DFT results

Task: estimate the HSE06 + spin-orbit coupling result for the In0.625Ga0.375As–In0.0625Al0.9375As heterointerface, coherently strained to (110)-oriented InP.
Answer: conduction band offset of In0.0625Al0.9375As with respect to In0.625Ga0.375As 0.830 eV, valence band offset of In0.625Ga0.375As with respect to In0.0625Al0.9375As 0.415 eV, calculated energy gap of In0.625Ga0.375As 0.553 eV and calculated energy gap of In0.0625Al0.9375As 1.80 eV

Task: estimate the HSE06 + spin-orbit coupling result for the In0.75Al0.25As–In0.1875Al0.8125As0.5Sb0.5 heterointerface, coherently strained to (001)-oriented In0.75Al0.25As.
Answer: conduction band offset of In0.1875Al0.8125As0.5Sb0.5 with respect to In0.75Al0.25As 0.856 eV, valence band offset of In0.75Al0.25As with respect to In0.1875Al0.8125As0.5Sb0.5 -0.153 eV, calculated energy gap of In0.75Al0.25As 0.851 eV and calculated energy gap of In0.1875Al0.8125As0.5Sb0.5 1.55 eV

Task: estimate the HSE06 + spin-orbit coupling result for the InAs–In0.6875Al0.0625Ga0.25As heterointerface, coherently strained to (001)-oriented In0.75Al0.25As.
Answer: conduction band offset of In0.6875Al0.0625Ga0.25As with respect to InAs 0.128 eV, valence band offset of InAs with respect to In0.6875Al0.0625Ga0.25As 0.0849 eV, calculated energy gap of InAs 0.316 eV and calculated energy gap of In0.6875Al0.0625Ga0.25As 0.528 eV

Task: estimate the HSE06 + spin-orbit coupling result for the Si0.125Ge0.875–Si heterointerface, coherently strained to (001)-oriented Si.
Answer: conduction band offset of Si with respect to Si0.125Ge0.875 -0.329 eV, valence band offset of Si0.125Ge0.875 with respect to Si 0.918 eV, calculated energy gap of Si0.125Ge0.875 0.534 eV and calculated energy gap of Si 1.12 eV

Q: What does HSE06 + spin-orbit coupling give for the Al0.1875Ga0.8125N–Al0.5625Ga0.4375N heterointerface, coherently strained to (10−10)-oriented Al0.1875Ga0.8125N?
A: The conduction band offset of Al0.5625Ga0.4375N with respect to Al0.1875Ga0.8125N is 0.390 eV, the calculated energy gap of Al0.1875Ga0.8125N is 3.62 eV and the calculated energy gap of Al0.5625Ga0.4375N is 4.25 eV.

Task: estimate the HSE06 + spin-orbit coupling result for Si0.03125Ge0.96875/Si0.625Ge0.375 on Si(110).
Answer: conduction band offset of Si0.625Ge0.375 with respect to Si0.03125Ge0.96875 -0.0623 eV and calculated energy gap of Si0.625Ge0.375 0.795 eV

Q: What does a dielectric-dependent hybrid + spin-orbit coupling give for the PbSnO3–CaSnO3 heterointerface, coherently strained to (001)-oriented KTaO3 (remark: this method failed a lab check: barrier for electrons)?
A: The conduction band offset of CaSnO3 with respect to PbSnO3 is 0.476 eV.

Q: What does HSE06 + spin-orbit coupling give for the In0.4375Ga0.5625As0.9375Sb0.0625–Al0.75Ga0.25As0.1875Sb0.8125 heterointerface, coherently strained to (001)-oriented InP?
A: The conduction band offset of Al0.75Ga0.25As0.1875Sb0.8125 with respect to In0.4375Ga0.5625As0.9375Sb0.0625 is 0.924 eV, the valence band offset of In0.4375Ga0.5625As0.9375Sb0.0625 with respect to Al0.75Ga0.25As0.1875Sb0.8125 is -0.279 eV, the calculated energy gap of In0.4375Ga0.5625As0.9375Sb0.0625 is 0.539 eV and the calculated energy gap of Al0.75Ga0.25As0.1875Sb0.8125 is 1.18 eV.

Task: estimate the HSE06 + spin-orbit coupling result for the In0.5Ga0.5As–AlAs heterointerface, coherently strained to (110)-oriented In0.49Ga0.51As.
Answer: conduction band offset of AlAs with respect to In0.5Ga0.5As 0.718 eV, valence band offset of In0.5Ga0.5As with respect to AlAs 0.422 eV, calculated energy gap of In0.5Ga0.5As 0.685 eV and calculated energy gap of AlAs 1.83 eV

Q: What does HSE06 + spin-orbit coupling give for the GaAs0.5Sb0.5–In0.1875Al0.8125As heterointerface, coherently strained to (001)-oriented In0.2Ga0.8As?
A: The conduction band offset of In0.1875Al0.8125As with respect to GaAs0.5Sb0.5 is 0.112 eV, the valence band offset of GaAs0.5Sb0.5 with respect to In0.1875Al0.8125As is 1.02 eV, the calculated energy gap of GaAs0.5Sb0.5 is 0.834 eV and the calculated energy gap of In0.1875Al0.8125As is 1.97 eV.

Q: What does HSE06 + spin-orbit coupling give for the In0.25Ga0.75As0.75Sb0.25–In0.125Al0.625Ga0.25As0.4375Sb0.5625 heterointerface, coherently strained to (001)-oriented InP?
A: The conduction band offset of In0.125Al0.625Ga0.25As0.4375Sb0.5625 with respect to In0.25Ga0.75As0.75Sb0.25 is 0.817 eV, the valence band offset of In0.25Ga0.75As0.75Sb0.25 with respect to In0.125Al0.625Ga0.25As0.4375Sb0.5625 is 0.0565 eV, the calculated energy gap of In0.25Ga0.75As0.75Sb0.25 is 0.534 eV and the calculated energy gap of In0.125Al0.625Ga0.25As0.4375Sb0.5625 is 1.41 eV.

Q: What does HSE06 + spin-orbit coupling give for the In0.5Ga0.5As–In0.25Al0.75As heterointerface, coherently strained to (001)-oriented InP?
A: The conduction band offset of In0.25Al0.75As with respect to In0.5Ga0.5As is 0.780 eV, the valence band offset of In0.5Ga0.5As with respect to In0.25Al0.75As is 0.322 eV, the calculated energy gap of In0.5Ga0.5As is 0.652 eV and the calculated energy gap of In0.25Al0.75As is 1.75 eV.

Q: What does HSE06 + spin-orbit coupling give for the In0.375Al0.5Ga0.125N–In0.0625Al0.9375N heterointerface, coherently strained to (0001)-oriented GaN?
A: The conduction band offset of In0.0625Al0.9375N with respect to In0.375Al0.5Ga0.125N is 1.53 eV, the calculated energy gap of In0.375Al0.5Ga0.125N is 2.47 eV and the calculated energy gap of In0.0625Al0.9375N is 4.72 eV.

Task: estimate the HSE06 + spin-orbit coupling result for the GaAs0.375Sb0.625–In0.25Al0.75As heterointerface, coherently strained to (001)-oriented In0.215Ga0.785As.
Answer: conduction band offset of In0.25Al0.75As with respect to GaAs0.375Sb0.625 0.129 eV, valence band offset of GaAs0.375Sb0.625 with respect to In0.25Al0.75As 1.08 eV, calculated energy gap of GaAs0.375Sb0.625 0.722 eV and calculated energy gap of In0.25Al0.75As 1.94 eV

Q: What does HSE06 + spin-orbit coupling give for the In0.3125Ga0.6875As0.125Sb0.875–In0.25Al0.75As0.5Sb0.5 heterointerface, coherently strained to (001)-oriented GaSb?
A: The conduction band offset of In0.25Al0.75As0.5Sb0.5 with respect to In0.3125Ga0.6875As0.125Sb0.875 is 0.483 eV, the valence band offset of In0.3125Ga0.6875As0.125Sb0.875 with respect to In0.25Al0.75As0.5Sb0.5 is 0.561 eV, the calculated energy gap of In0.3125Ga0.6875As0.125Sb0.875 is 0.333 eV and the calculated energy gap of In0.25Al0.75As0.5Sb0.5 is 1.38 eV.

Task: estimate the HSE06 + spin-orbit coupling result for the In0.375Ga0.625As0.3125P0.6875–In0.1875Al0.8125P heterointerface, coherently strained to (001)-oriented GaAs.
Answer: conduction band offset of In0.1875Al0.8125P with respect to In0.375Ga0.625As0.3125P0.6875 -0.161 eV, valence band offset of In0.375Ga0.625As0.3125P0.6875 with respect to In0.1875Al0.8125P 0.589 eV, calculated energy gap of In0.375Ga0.625As0.3125P0.6875 1.61 eV and calculated energy gap of In0.1875Al0.8125P 2.04 eV

Q: What does HSE06 + spin-orbit coupling give for the CdSe–Cd0.3125Mg0.6875Se heterointerface, coherently strained to (001)-oriented Zn0.375Cd0.625Se?
A: The conduction band offset of Cd0.3125Mg0.6875Se with respect to CdSe is 0.835 eV, the valence band offset of CdSe with respect to Cd0.3125Mg0.6875Se is 0.536 eV, the calculated energy gap of CdSe is 1.33 eV and the calculated energy gap of Cd0.3125Mg0.6875Se is 2.70 eV.

Q: What does HSE06 + spin-orbit coupling give for In0.375Ga0.625As/In0.1875Al0.5Ga0.3125As on In0.125Al0.875As(001)?
A: The conduction band offset of In0.1875Al0.5Ga0.3125As with respect to In0.375Ga0.625As is 0.588 eV, the valence band offset of In0.375Ga0.625As with respect to In0.1875Al0.5Ga0.3125As is 0.354 eV, the calculated energy gap of In0.375Ga0.625As is 0.788 eV and the calculated energy gap of In0.1875Al0.5Ga0.3125As is 1.73 eV.

Task: estimate the a dielectric-dependent hybrid + spin-orbit coupling result for NaTaO3/AgTaO3 on SrHf0.25Ti0.75O3(001) (remark: this method failed a lab check: barrier for electrons).
Answer: conduction band offset of AgTaO3 with respect to NaTaO3 -0.148 eV

Q: What does HSE06 + spin-orbit coupling give for the CdTe–MgS0.1875Te0.8125 heterointerface, coherently strained to (001)-oriented CdTe?
A: The conduction band offset of MgS0.1875Te0.8125 with respect to CdTe is 0.820 eV, the valence band offset of CdTe with respect to MgS0.1875Te0.8125 is 0.590 eV, the calculated energy gap of CdTe is 1.27 eV and the calculated energy gap of MgS0.1875Te0.8125 is 2.68 eV.

Q: What does HSE06 + spin-orbit coupling give for the In0.125Ga0.875As–In0.5Ga0.5P heterointerface, coherently strained to (001)-oriented In0.5Ga0.5P?
A: The conduction band offset of In0.5Ga0.5P with respect to In0.125Ga0.875As is 0.328 eV, the valence band offset of In0.125Ga0.875As with respect to In0.5Ga0.5P is 0.525 eV, the calculated energy gap of In0.125Ga0.875As is 1.08 eV and the calculated energy gap of In0.5Ga0.5P is 1.94 eV.

Task: estimate the HSE06 + spin-orbit coupling result for the Al0.1875Ga0.8125As–AlP heterointerface, coherently strained to (001)-oriented GaAs.
Answer: conduction band offset of AlP with respect to Al0.1875Ga0.8125As -0.465 eV, valence band offset of Al0.1875Ga0.8125As with respect to AlP 0.817 eV, calculated energy gap of Al0.1875Ga0.8125As 1.53 eV and calculated energy gap of AlP 1.89 eV

Q: What does HSE06 + spin-orbit coupling give for the Al0.6875Ga0.3125P0.625Sb0.375–AlP heterointerface, coherently strained to (001)-oriented GaAs?
A: The conduction band offset of AlP with respect to Al0.6875Ga0.3125P0.625Sb0.375 is -0.482 eV, the valence band offset of Al0.6875Ga0.3125P0.625Sb0.375 with respect to AlP is 0.959 eV, the calculated energy gap of Al0.6875Ga0.3125P0.625Sb0.375 is 1.41 eV and the calculated energy gap of AlP is 1.89 eV.

Q: What does a dielectric-dependent hybrid + spin-orbit coupling give for the CaSnO3–PbTi0.25Ge0.75O3 heterointerface, coherently strained to (001)-oriented SrHf0.25Ti0.75O3 (remark: this method failed a lab check: barrier for electrons)?
A: The conduction band offset of PbTi0.25Ge0.75O3 with respect to CaSnO3 is -0.756 eV.